At the r2SCAN+rVV10 level, fluorinated α-Al2O3(0001), with 15.3 bridging F per nm² (lateral cell area of 1.37 nm²) shows a highest occupied state of the slab's upper half relative to the vacuum level of -9.32 eV and a lowest empty level of the top half of the slab, measured from vacuum of -1.61 eV.
According to r2SCAN+rVV10, hydroxylated rutile SnO2(110) carrying 4.7 atop and 4.7 bridging OH per square nanometre, after 0.8 OH per square nanometre were swapped for Br (lateral cell area of 1.29 nm²) (remark: sensitive to the slab's thickness) has a highest occupied state of the slab's upper half relative to the vacuum level of -7.34 eV and a lowest empty level of the top half of the slab, measured from vacuum of -5.39 eV.
At the HSE06//r2SCAN+rVV10 level, SiO2(0001) (α-quartz, 9.7 F per nm²) after adsorbing 1.4 HF per nm² (lateral cell area of 1.44 nm²) (remark: a rebuilt layer, which a real surface needn't reach) shows a highest occupied state of the slab's upper half relative to the vacuum level of -9.21 eV and a lowest empty level of the top half of the slab, measured from vacuum of -1.73 eV.